Simulation summary

Q: What does r²SCAN give for Sr2Pb2ErCu3O8 [P4/mmm]?
A: The slowest magnon speed is 3.8 km/s.

Task: estimate the r2SCAN + spin-orbit coupling result for AgMnPdO4 [Imma].
Answer: orbital moments (spins along c, Mn) -0.019 μB and orbital moments (spins along b, Mn) -0.001 μB

Task: estimate the r²SCAN result for TiTaMn4 [F-43m].
Answer: Curie Weiss temperature -281 K

Task: estimate the r2SCAN+rVV10 with HSE06 band edges result for a HfS2/BiTeI van der Waals heterostructure.
Answer: electron barrier from the lower sheet into the upper 0.457 eV

Q: What does r2SCAN+rVV10 give for orthorhombic KU2Se6 [Immm]?
A: The daylight through a 10 nm film is 55 %.

Q: What does r²SCAN give for MgPt5 [Cmmm]?
A: The width of hyperbolic range is 0.00 eV.

Task: estimate the r2SCAN + spin-orbit coupling result for rhombohedral Hf3Mn2Co7 [R-3m].
Answer: magnetic anisotropy constant 0.11 MJ/m³ and magnetic anisotropy energy 0.012 meV per magnetic atom

Task: estimate the r2SCAN + spin-orbit coupling result for trigonal Ag2InAlO4 [P-3m1] (remark: The undoped crystal's own electrons and holes change the coefficient by 10 μV/K or more up to 10¹⁸ per cm³ at 900 K, and the second set's often at heavier doping and lower temperature too. Those values hang on the gap, and on giving electrons and holes the same relaxation time. r2SCAN usually makes a gap too narrow. HSE06 gives these bands a gap of 2.03 eV).
Answer: undoped Seebeck coefficient with scattering by density of states (600 K) -898 μV/K